First-principles data

an isolated pair of neutral Mo and Xe atoms, lowest electronic state found by scalar-relativistic r2SCAN → highest occupied orbital energy (0.8 Å apart) -4.01 eV, highest occupied orbital energy (0.9 Å apart) -3.46 eV, highest occupied orbital energy (1 Å apart) -3.97 eV, highest occupied orbital energy (1.1 Å apart) -4.11 eV, highest occupied orbital energy (1.2 Å apart) -4.63 eV, highest occupied orbital energy (1.3 Å apart) -4.87 eV
reaction Cu(hfac)(vtms)(g) + 3 Al(C2H5)3(g) → CuAl2(s) + Al(C2H5)2(hfac)(g) + vtms(g) + 7 C2H4(g) + 7/2 H2(g), hfac: hexafluoroacetylacetonate, vtms: vinyltrimethylsilane, SiC5H12 by ωB97M(2) with measured sublimation enthalpies and rev-vdW-DF2's formation energy of the solid (remark: the same calculation in ωB97M-V missed its lab check) → reaction enthalpy at 298 K 3.63 eV
a-SiO2 with a surface OH coverage of 4.1 per nm², reaction OH* + MeSH → SMe* + H2O (MeSH = methanethiol), 1.45 nm² slab cell, gas phase at 10 Pa by transition-state theory on optB88-vdW//r2SCAN+rVV10 (remark: r2SCAN+rVV10 missed its lab check on sticking probabilities; one patch of a glass that a learned potential made; the adsorbed and transition states count from slightly different forms of the surface; the reference surface relaxed to a lower form; the slab has a lower form) → log10 of the net rate per site in s⁻¹, ignoring competing reactions (150 °C) -13.1, log10 of the net rate per site in s⁻¹, ignoring competing reactions (250 °C) -10.7, log10 of the net rate per site in s⁻¹, ignoring competing reactions (350 °C) -9.0, log10 of the net rate per site in s⁻¹, ignoring competing reactions (450 °C) -7.8
MoBr3* on Mo(321) by r2SCAN+rVV10//rev-vdW-DF2 (remark: the same calculation in rev-vdW-DF2 missed its lab check; some starts fell apart, so it may be short-lived) → adsorption energy (negative if bound) -6.06 eV, formation energy (against Mo(s), HBr(g) and H2(g)) -5.62 eV
HfSiO4 (No. 141), substitutional Sb impurity at the Hf site by DFT-r2SCAN → distance from the Sb atom to its nearest neighbour, O (charge +1) 2.05 Å, displacement of the Sb atom from the lattice site (charge +1) 0.00 Å, distance from the Sb atom to its nearest neighbour, O (charge 0) 2.15 Å, displacement of the Sb atom from the lattice site (charge 0) 0.00 Å
aqueous cleavage of the Sn-O bond of Sn(OH)3-OGa(OH)2(H2O) (a cluster model of an oxide of In, Ga, Zn or Sn, such as IGZO or ITO) by oxalic acid, 1 M etchant, 3 more waters treated explicitly, bond from the metal to the incoming group forms first by PBE0-D3(BJ)/SMD//B3LYP-D4 (remark: this method missed its lab check; the change with temperature is unreliable; the metal has fewer neighbors than in many solids, so may react far more easily than its film; the metal may hold too few waters; ωB97M-V's barriers on metals are below measured ones; forms with a further bridge, which can be much lower, were left out) → log10 of the Eyring rate per bond in s⁻¹ (80 °C, 1 mol/L of etchant) 5.8
Cu (No. 225), substitutional Mn dopant, supercell size: 108 sites by DFT-r2SCAN → magnetic moment of Mn 3.93 μB
amorphous In-Zn oxide (In:Zn = 1:1), Zn atom (with a share of the trapped electrons; neighbours O at 1.95, 1.97 and 2.01 Å; nearest metal In at 2.65 Å; 4.96 Å from the defect) at interstitial H (charge -1; as a hydroxyl; nearest metals Zn at 2.3 Å, In at 2.5 Å, In at 2.6 Å, In at 2.8 Å and In at 2.8 Å) by LAK on r2SCAN geometries (remark: such values missed their lab check; a learned potential made the glass; metals trap two of the electrons, and in HSE06 such forms are almost never as stable as charge +1; includes a lasting rearrangement of the glass) → quadrupole coupling C_Q of ⁶⁷Zn -13.8 MHz, field-gradient asymmetry η 0.78
a-Ga-Zn-O (cation ratio Ga:Zn = 1:5), Zn atom (neighbours O at 1.93, 1.97 and 2.03 Å; nearest metal Zn at 2.80 Å; 1.5 Å from the defect) with the most spin in its sphere at an O vacancy (charge +1; the missing O was bonded to 4 Zn; nearest metals Zn at 1.5 Å, Zn at 2.0 Å, Zn at 2.0 Å, Zn at 2.9 Å and Zn at 3.5 Å) by HSE06 on r2SCAN geometries (remark: not checked against measurements; a learned potential made the glass; the isotropic part lacks core polarization; this form is never the stable one in HSE06) → isotropic ⁶⁷Zn hyperfine coupling 153 MHz, principal ⁶⁷Zn hyperfine value (smallest in size) 141 MHz, principal ⁶⁷Zn hyperfine value (middle in size) 146 MHz, principal ⁶⁷Zn hyperfine value (largest in size) 171 MHz
interstitial hydrogen in amorphous gallium zinc oxide (Ga:Zn = 1:2), averaged over sites by HISS + transition-state theory with r2SCAN prefactors (remark: a learned potential made the glass; not checked against measurements) → log10 of the lowest-barrier hop's rate per second (charge +1, the proton moves to another O, at 100 °C) 5.1, log10 of the lowest-barrier hop's rate per second (charge +1, the proton moves to another O, at 250 °C) 7.4, log10 of the lowest-barrier hop's rate per second (charge +1, the proton moves to another O, at 400 °C) 8.7
diamond cubic Si (No. 227), O in an interstitial position neighboring the vacancy, charge +1, spin 1/2, about C2v symmetry, nucleus: Si with 4 Si at 2.33 to 2.38 Å, 2.33 Å from the atom with the most spin, mean of 2 alike by DD-PBE0 on HSE06 geometries → net spin on the atom (in its Voronoi cell) 0.005 electrons
freestanding (100)-oriented nonpolar Pbcn ZrO2 thin film with a thickness of 6 cation layers, indices referred to a 5.0 × 5.6 × 5.2 Å cell, in-plane lattice parameters optimized, as-cut areas used, clean surfaces by one-shot HSE06 on r2SCAN+rVV10 orbitals and geometries (remark: not checked against measurements; the Pbcn crystal isn't quite a minimum; the film left that phase as it relaxed, and what it became depends on the search; the k-mesh can miss a band edge) → ionisation energy (face with the higher vacuum level) 8.34 eV, ionisation energy (face with the lower vacuum level) 8.08 eV, electron affinity (face with the higher vacuum level) 3.33 eV, electron affinity (face with the lower vacuum level) 3.07 eV, calculated band gap (counting any surface states) 5.01 eV
Cl-terminated Ge(111), reaction SiH4(g) + Cl* → H* + SiH3Cl(g) (exchange with a surface group; the two bonds swap partners) at a surface Ge atom, 1.25 nm² supercell by RPBE//r2SCAN+rVV10 (remark: not checked against measurements) → adsorption energy before reaction (negative if bound) 0.07 eV, reaction energy (from the separated reactants to the separated products) -0.42 eV, reaction energy (from the separated reactants to the adsorbed products, before desorption) -0.30 eV, desorption energy of the gaseous product -0.12 eV
amorphous In-Ga-Zn oxide (In:Ga:Zn = 2:1:2), H atom (neighbours Zn at 1.59 Å (which has 3 O), In at 2.18 Å (5 O); nearest O at 2.54 and 2.83 Å) at an O vacancy holding two H (charge 0; as two H on metals; the missing O was bonded to 2 In, 1 Ga and 1 Zn; nearest metals Zn at 1.9 Å, In at 2.2 Å, Ga at 2.3 Å, In at 2.6 Å and Zn at 3.1 Å) by LAK on r2SCAN geometries (remark: such values missed their lab check, which had only other elements; a learned potential made the glass; includes a lasting rearrangement of the glass) → quadrupole coupling C_Q of ²H 0.072 MHz, field-gradient asymmetry η 0.04
splitting of surface-bound NO into adsorbed nitrogen and oxygen atoms on W(110) by optB88-vdW//rev-vdW-DF2 (remark: the same calculation in rev-vdW-DF2 missed its lab check; the saddle has no imaginary mode on a rigid slab; the saddle is mainly another motion than the bond's breaking) → activation barrier from the adsorbed reactant 0.02 eV
a-Hf0.5Zr0.5O2 on a-SiO2, O atom (bonded to 1 Si at 1.61 Å and 1 Zr at 1.95 Å with an angle of 159°; 0.1 Å into the amorphous Hf0.5Zr0.5O2 from the interface) in a stack by HSE06 ΔSCF (remark: atoms' shifts narrowly missed their lab check; one small model of the interface) → core-level O 1s binding-energy shift (relative to the mean line inside the amorphous Hf0.5Zr0.5O2) 0.07 eV
bare (100) face of TiN, reaction [C5H4N]* + Ru(dmbd)(CO)3 → [C5H4N]Ru(dmbd)(CO)2* + CO (Ru(dmbd)(CO)3 = tricarbonyl(2,3-dimethylbutadiene)ruthenium) at a full inhibitor layer of pyridine (bound by pyridine → C5H4N* + ½ H2; 4.5 per nm²), less one molecule per cell,, 1.78 nm² slab cell, gas phase at 10 Pa by transition-state theory on optB88-vdW//r2SCAN+rVV10 (remark: not checked against measurements; from a constrained structure, not a true saddle; its electronic state is in doubt; with estimated vibrations) → log10 of the rate constant of the reaction from the adsorbed state in s⁻¹ (250 °C) -27.2
5-layer stack of WSe2 in AbA BcB AbA BcB CbC stacking, anion positions in capital letters, lowest atomic plane first by rev-vdW-DF2 (remark: not checked against measurements) → lattice constant (fixed at the lone layer's) 3.299 Å, interlayer binding energy (per interface) 22.63 meV/Å², electrostatic potential step (vacuum above minus below) -53.3 mV, out-of-plane 2D polarization (positive upward) -0.472 pC/m
atomic phosphorus adsorbed as a layer on Ni/Si-terminated NiSi(111), supercell area of 1.16 nm² by optB88-vdW//rev-vdW-DF2 (remark: not checked against measurements) → mean formation energy per adsorbate (13.8 per nm², against PH3(g) and H2(g)) -0.40 eV, mean formation energy per adsorbate (15.5 per nm², against PH3(g) and H2(g)) -0.20 eV
amorphous InGaZnO_x (In/Ga/Zn molar ratio 3/1/2), O atom (bonded to 1 In, 1 Ga and 1 Zn at 1.84 to 2.32 Å), pristine, quenched model 4 by DFT-r2SCAN (remark: such values missed their lab check; a learned potential made the glass) → quadrupole coupling C_Q of ¹⁷O -3.48 MHz, field-gradient asymmetry η 0.57
PtAl (No. 198), freestanding (100) thin film (t = 1.22 nm), 10 atomic layers, both surfaces Al/Pt-terminated and cut 0.92 Å above the next Al/Pt plane, T = 300 K, transport along the lower-conductivity in-plane <100> direction by PBEsol on rescaled r2SCAN geometries (remark: not checked against measurements) → ballistic conductance per width (Fermi level shifted by -0.2 eV) 4.74 G₀/nm, ballistic conductance per width (Fermi level shifted by -0.1 eV) 4.74 G₀/nm, ballistic conductance per width (Fermi level shifted by +0.1 eV) 5.67 G₀/nm, ballistic conductance per width (Fermi level shifted by +0.2 eV) 5.37 G₀/nm
gaseous PtH(CH3)2(NH2) by ωB97X-D3(BJ) (remark: a species has a lower, rearranged form) → dipole moment 0.28 D
gas-phase dissociative ionization e⁻ + MoO2MeCl → MoO2Cl + CH3⁺ + 2 e⁻ by PBE0-D3(BJ)//ωB97X-D3(BJ) (remark: not checked against measurements) → thermochemical threshold energy at 0 K 12.94 eV
a-Si3N4 with an areal density of 4.3 per nm² for NH2 and 4.3 per nm² for NH, HfCl4 adsorbed on a full inhibitor layer of dichlorodimethylsilane (bound by SiMe2Cl2 + H* → SiC2H6Cl* + HCl; 2.6 per nm²), less one molecule per cell,, 1.16 nm² slab cell, gas phase at 10 Pa by transition-state theory on optB88-vdW//r2SCAN+rVV10 (remark: not checked against measurements; one patch of a glass that a learned potential made; the slab has a lower form; with estimated vibrations) → log10 of the equilibrium fractional coverage by the intact molecule, ignoring reactions (250 °C) 0.0